First-principles data

Task: estimate the r²SCAN result for tetragonal Al$_3$PAs$_2$(1 0 0) surface (I$\bar{4}$m2) (3.9 Å thick layer).
Answer: electron affinity 3.66 eV

Q: What does r²SCAN give for cubic ordered NiGa$_{0.5}$Al$_{0.5}$ (Fm$\bar{3}$m)?
A: The density of states within about 0.2 eV of the Fermi level is 0.406 states/eV per atom and the mean Fermi velocity is 7.433 10⁵ m/s.

Task: estimate the GGA-PBEsol result for a neutral As-on-Zn antisite (AsZn) in tetragonal NaZnAs (P4/nmm) (24-atom supercell at +2.25% (001) epitaxial strain) (remark: doubtful: the moment doesn't fit the electron count, so bands are partly filled on this k-mesh).
Answer: calculated gap between filled and empty levels 0.000 eV and calculated widest gap near the Fermi level 0.298 eV

Q: What does PBE+D3(BJ) give for LiNbO3-type MgSiO$_3$(11$\bar{2}$0) surface (9.7 Å thick layer)?
A: The electron affinity is 2.72 eV.

Q: What does GGA-PBE give for a (1 1 0) slab of dreyerite (BiVO$_4$) (5.2 Å thick layer)?
A: The mean distance to the nearest neighbour is 1.812 Å, the distance between the film's outermost nuclei is 4.539 Å and the shortest distance between two atoms is 1.664 Å.

Task: estimate the MS2 result for a Sn dopant on an Al site (SnAl) in orthorhombic Ga$_2$AlAsSb$_2$ (Imm2) (sublattice concentration 1/5) (remark: doubtful: it includes the strain energy of another functional's geometry).
Answer: substitution energy 1.46 eV

Q: What does GGA-PBE give for monoclinic Ga$_2$Se$_3$(0 1 0) surface (11.7 Å thick layer) (remark: doubtful: it includes the strain energy of another functional's geometry)?
A: The surface energy is 0.34 J/m2.

Q: What does PBE0 give for a neutral Ge-on-Si antisite (GeSi) in tetragonal ordered Mg$_2$Si$_{0.5}$Ge$_{0.5}$ (P4/mmm) (24-atom simulation cell)?
A: The calculated widest gap near the Fermi level is 1.126 eV and the calculated gap between filled and empty levels is 1.126 eV.